First-principles data

[HSE06 hybrid DFT] TiGeO4 (No. 82): onset of strong absorption (10 per μm) = 6.432 eV, reflectance at 589 nm = 4.751 %, refractive index at 589 nm = 1.557, extinction coefficient at 589 nm = 0.000, refractive index at 193 nm = 2.274, extinction coefficient at 193 nm = 0.123
[SevenNet-l3i5 (machine-learned potential)] GaPtTi4 (No. 97), +2.4% biaxial strain parallel to (110): volume = 17.1 Å³/atom
[HSE06+D3(BJ)] C14H8Se2 (P21/c): mean electron effective mass = 2.00 m_e
[r2SCAN meta-GGA] MnAg2Sn (Fm-3m): density = 8.747 g/cm³, mean distance to the nearest neighbour = 2.885 Å, lattice constant a = 6.662 Å, mean distance from the Ag site to its 8 nearest neighbours = 2.885 Å
[DFT (PBEsol)] wurtzite zinc telluride, biaxially strained by -2.4% in the (10-10) plane, cell otherwise fixed: hole mass (harmonic mean over directions) = 0.249 m_e, energy relative to the unstrained cell = 13.34 meV/atom, mean in-plane stress, positive in tension = -3.212 GPa; vs experiment: unstrained ZnTe (F-43m): hole mass 0.68 m_e
[HSE06 hybrid DFT] Pb2BeCd3Se6 (P3m1): volume = 29.9 Å³/atom
[r2SCAN meta-GGA] Fe4C2AsSe (No. 187): density of states within about 0.2 eV of the Fermi level = 0.559 states/eV per atom, spin polarisation near the Fermi level = -33.76 %, largest spin moment on one atom = 2.456 μB
[PET-MAD-S 1.6 (machine-learned potential)] Ta3HfBe8 (No. 69): lowest optical phonon at the zone centre (negative if imaginary) = -61.14 cm⁻¹